First-principles data

* PbAlF5 (space group P2_1/m): r2SCAN net magnetic moment μ 0.00 μB per atom
* niobium tetrachloride (space group C2/m): r²SCAN+D4 net magnetic moment μ 0.00 μB per atom
* KCo2In9 (space group P6/mmm): r2SCAN net magnetic moment μ 0.00 μB per atom
* Pm2AuZn (space group P4/mmm): r2SCAN (remark: 4f moments left out) net magnetic moment μ 0.00 μB per atom
* Sb2O2ICl (space group Cm): r²SCAN+rVV10 net magnetic moment μ 0.00 μB per atom
* SrNi2Si2 (space group I4/mmm): r2SCAN net magnetic moment μ 0.00 μB per atom
* Y2MgTe2 (space group P4/nmm): PBEsol net magnetic moment μ 0.00 μB per atom
* SnGeO4 (space group I-4): HSE06 net magnetic moment μ 0.00 μB per atom
* NiAlF6 (space group R-3): r²SCAN+U net magnetic moment μ 0.00 μB per atom
* MgRu2Sb (space group Fm-3m): r2SCAN net magnetic moment μ 0.00 μB per atom
* Li2CrO3 (space group Immm): r²SCAN+U net magnetic moment μ 0.33 μB per atom
* MgZnAl (space group Amm2): r2SCAN net magnetic moment μ 0.00 μB per atom
* Li17Sr6Rh6 (space group Fm-3m): r2SCAN net magnetic moment μ 0.00 μB per atom
* BaTc2As2 (space group Amm2): r²SCAN+rVV10 (remark: the magnetic order is undecided) net magnetic moment μ 0.00 μB per atom
* Zn2(TeO3)Cl2 (space group P2_1/m): r²SCAN+rVV10 net magnetic moment μ 0.00 μB per atom
* CaAlH (space group P4/nmm): r2SCAN net magnetic moment μ 0.00 μB per atom
* CaHgB4O8 (space group P-1): HSE06 net magnetic moment μ 0.00 μB per atom
* Na6Ba2CdO6 (space group P-31m): r²SCAN+rVV10 net magnetic moment μ 0.00 μB per atom
* Hf3V2Si3C (space group P6_3/mcm): r²SCAN+rVV10 (remark: the magnetic order is undecided) net magnetic moment μ 0.00 μB per atom
* LuY(BO3)2 (space group P2/c): r2SCAN net magnetic moment μ 0.00 μB per atom
* SrNi2P2 (space group P4/mmm): r2SCAN (remark: the magnetic order is undecided) net magnetic moment μ 0.09 μB per atom
* Li2Se2 (space group P63/mmc): r²SCAN+rVV10 net magnetic moment μ 0.00 μB per atom
* SbTeCl (space group Pmn2_1): r²SCAN+rVV10 net magnetic moment μ 0.00 μB per atom
* LiMgPtCu (space group F-43m): r2SCAN net magnetic moment μ 0.00 μB per atom